Calculated properties

DFT (r2SCAN) predicts that NdMgPO [R-3m] has a magnetic moment of 0.75 Bohr magnetons per atom.

DFT (LDA) gives MnInAl2 [I4/mmm] a magnetic moment of 0.44 Bohr magnetons per atom.